| crystal | case | functional | remark | electronic energy of the post-reactive complex measured from the reactants at infinite separation [kJ/mol] |
|---|---|---|---|---|
| Si(NHSiH₃)(NH₂)₂-NHSiH₃ + 2 HF reaction in water (Si–N cleavage, silicon nitride cluster model) | 3 extra explicit H2O, [preassociated etchant] = 1 M, associative mechanism | ωB97M-V/SMD//B3LYP-D4 | this method missed its lab check | -211.1 |
| aqueous-phase reaction of H2O with GeF₃-GeH₃ (Ge cluster model) that breaks the Ge-Ge bond | 3 additional explicit water molecules, pure water, associative mechanism | ωB97M-V/SMD//B3LYP-D4 | this method missed its lab check | -21.5 |
| aqueous cleavage of the Sn-O bond of Sn(CH3)(OH)2-OSn(OH)2CH3 (a cluster model of a tin-oxo resist) by two HF | microsolvated by 3 additional H2O, c(preassociated etchant) = 1 mol/L, entering ligand first adds to the metal center | ωB97M-V/SMD//B3LYP-D4 | this method missed its lab check; includes the metal's uptake of water; the metal may hold too few waters; forms with a further bridge, which can be much lower, were left out | -138.3 |
| aqueous reaction Si(NH₂)₂F-NHSiH₃ + OH⁻ (Si–N scission, SiN_x cluster model) | associative attack at 1 molar etchant, with 6 more water molecules included explicitly | ωB97M-V/SMD//B3LYP-D4 | this method missed its lab check | -122.0 |
| aqueous-phase oxidation of the germanium–silicon bond in Ge(SiH₃)₂(OH)-SiH₃ (a model cluster for SiGe) using H₂O₂ as the oxidant along with HCl | microsolvated by 3 additional waters, 1 M etchant with its components preassociated, oxidation via a stepwise route | ωB97M-V/SMD//B3LYP-D4 | this method missed its lab check | -506.7 |
| HF attack on a Si(OH)₂F-GeH₃ cluster representing SiGe with Si–Ge bond rupture in aqueous medium | associative attack at 1 molar etchant, with 3 more water molecules included explicitly | ωB97M-V/SMD//B3LYP-D4 | this method missed its lab check | -144.3 |
| the aqueous cleavage of the Ge-Si bond of Ge(SiH3)(OH)F-SiH3 (a cluster model of SiGe) by water | 3 further explicit waters, in pure water, associative path | ωB97M-V/SMD//B3LYP-D4 | this method missed its lab check | -48.8 |
| In–O bond cleavage in In(OH)₂(H₂O)-OIn(OH)₂(H₂O) (a cluster model of In₂O₃) by Cl⁻ in aqueous solution | 3 additional explicit water molecules, 1 M etchant, pathway in which the metal first binds the incoming group | ωB97M-V/SMD//B3LYP-D4 | this method missed its lab check; a structure keeps a stray imaginary mode; includes the metal's uptake of water; the metal may hold too few waters; forms with a further bridge, which can be much lower, were left out | -88.6 |